When MgSc2GeO6 (space group #148) is calculated with PET-OMat-S (machine-learned potential), the lowest zone-centre optic mode frequency (negative when imaginary) is 222.9 cm^-1, the lattice thermal conductivity at 300 K, averaged over x, y and z is 8.851 W m-1 K-1, the phonon thermal conductivity perpendicular to the c-axis at 300 K is 9.447 W m-1 K-1, the phonon thermal conductivity along the c-axis at 300 K is 7.660 W m-1 K-1 and the average κL at 300 K (isotopically pure) is 8.916 W m-1 K-1.
When Ga2Se2Te (space group #109) (biaxial ε∥ = +3%, (100) plane) is calculated with PBEsol, the calculated smallest direct gap is 1.438 eV.
We ran AM05 on Co6ZnGaSn4 (space group #191) (remark: doubtful: it includes the strain energy of another functional's geometry) and found that its formation energy from the elements is -0.1 eV atom⁻¹.
We ran r2SCAN on BaMgW2O8 (space group #119) and found that its average electron effective mass is 0.93 m₀.